DFT results

| Formula | Symmetry | System | Method | Result |
|---|---|---|---|---|
| RbBC | P63/mmc, hexagonal | - | TM | DOS near E_F (about ±0.2 eV) 0.057 states/eV per atom |
| Co3Al2Ge2 | Immm | - | GGA-PBEsol | DOS near E_F (about ±0.2 eV) 0.472 states/eV per atom |
| ScGeTe | P4/nmm, tetragonal | - | DFT-LDA | DOS near E_F (about ±0.2 eV) 0.475 states/eV per atom |
| Lu4Ti2MgZnN2 | I4/mmm, tetragonal | - | HSE | DOS near E_F (about ±0.2 eV) 0.629 states/eV per atom |
| Ta2Zr2VN5 | P-6m2, hexagonal | on the lattice of Ta2Nb2VN5 | SCAN | DOS near E_F (about ±0.2 eV) 0.362 states/eV per atom |
| CaAu2Sn2 | P21/m | on the lattice of BaAu2Sn2 | r²SCAN | DOS near E_F (about ±0.2 eV) 0.439 states/eV per atom |
| Pt2AuCu | P4mm, tetragonal | - | rev-vdW-DF2 | DOS near E_F (about ±0.2 eV) 0.929 states/eV per atom; mean carrier speed at the Fermi energy 3.884 10⁵ m/s |
| AuCu4Ag | F-43m, cubic | on the lattice of AuCu4In | r²SCAN | DOS near E_F (about ±0.2 eV) 0.313 states/eV per atom |
| TaPd | P4/mmm, tetragonal | - | BEEF-vdW | DOS near E_F (about ±0.2 eV) 0.796 states/eV per atom; mean carrier speed at the Fermi energy 4.870 10⁵ m/s; Hill shear modulus 71.34 GPa; Young's modulus (Voigt–Reuss–Hill average) 191.0 GPa; elastic modulus C11 364.6 GPa; elastic modulus C12 91.82 GPa |
| Y2PBi | P4/nmm, tetragonal | - | GGA-PBEsol | DOS near E_F (about ±0.2 eV) 0.244 states/eV per atom |
| Ba2TaSnO6 | Fm-3m, cubic | - | HSE | DOS near E_F (about ±0.2 eV) 0.184 states/eV per atom; Hill shear modulus 69.22 GPa; Young's modulus (Voigt–Reuss–Hill average) 178.8 GPa; elastic modulus C11 250.1 GPa; elastic modulus C12 89.48 GPa; elastic modulus C44 62.67 GPa |
| Ti3S2Se4 | P-3m1, trigonal | - | HSE | DOS near E_F (about ±0.2 eV) 0.143 states/eV per atom |